Formula	Space group	Functional	Remark	Volume per atom [Å³/atom]
Bi₂In₂STe₅	P2/m, #10	r2SCAN+D3(BJ)	-	31.6
CdSe₂Te₂Zn₃	Cm, #8	Stillinger-Weber (force field)	-	26.8
Ba₅S₆Sn	C2/m, #12	DFT (r2SCAN)	-	31.7
Cu₆Ga₂TaTi₃	Cm, #8	DFT (r2SCAN)	-	14.0
Mn3FePt4Ni5	Cm	PET-OMat-S (machine-learned potential)	not the ground state	13.1
Hg₅Se₂Te₃	Imm2, #44	DFT (PBEsol)	-	32.2
CdIr₄Mg₂Si	Fmm2, #42	DFT (r2SCAN)	-	14.5
Ge₈Hf₂Pd₄TiZr	I4mm, #107	DFT (PBEsol)	-	16.4
Al₃As₂BiGaP	Cm, #8	GFN1-xTB (tight binding)	-	25.4
AgCuSiTe₄Zn	C2, #5	SevenNet-l3i5 (machine-learned potential)	-	28.9
Pt10InGa5	P2/m	GAM	-	15.7
CdPb₂Se₂Te	C2, #5	PET-OMAD-S (machine-learned potential)	-	28.1
FePt₂	I4₁/amd, #141	MEAM (force field)	-	14.0
C₄Ge₂Pb₃Si₃	Cm, #8	PET-OMat-S (machine-learned potential)	-	18.1
Cd₂SSeTe₆Zn₆	Cm, #8	DFT (PBEsol)	-	27.5
Co₅Fe₂Ge	Pbam, #55	MACE-MPA-0 (machine-learned potential)	-	11.5
LaLiTe₂	R-3m, #166	MACE-MPA-0 (machine-learned potential)	-	31.9
BaCaN₂Zn	I4mm, #107	DFT (r2SCAN)	-	19.8
SrHfO3	Ima2	SevenNet-l3i5 (machine-learned potential)	-	15.3
NiCuZnAl	P4mm	DFT (r2SCAN)	-	12.1
Br₆CsMn₂Rb	P-6m2, #187	HISS	not the ground state	33.2
PSb₃Sc₅Se	Cm, #8	DFT (PBEsol)	-	22.2
SrCa7Ni4	P1	DFT (r2SCAN)	-	29.9
O₃S₃Si₂Sr₂	Fmmm, #69	DFT (r2SCAN)	-	14.8